crystal, space group, system, theory, cell volume per atom [A^3/atom]
antifluorite Mg2Ge, Fm-3m, -, PBE, 22.2
Ge3Si3N8, "C2, #5", -3% isotropic strain within the (100) plane, MACE-MPA-0+D3(BJ) (machine-learned potential), 10.2